Calculated properties

CrVLu2O6 [P4/mmm], on the lattice of Pr2VCrO6 by TPSS => magnetic moment per atom 0.49 μB per atom
cubic SrRuO3 [Pm-3m] by GGA-PBEsol => magnetic moment per atom 0.29 μB per atom [experiment: SrRuO3 (perovskite): saturation moment per atom 0.32 μB (approximate, ground state)]
RuZrSr3O7 [I4mm] by GGA-PBE (remark: doubtful) => magnetic moment per atom 0.18 μB per atom
VZrMo2Se8 [P-3m1], on the lattice of Hf2ZrVSe8 by rVV10 => magnetic moment per atom 0.12 μB per atom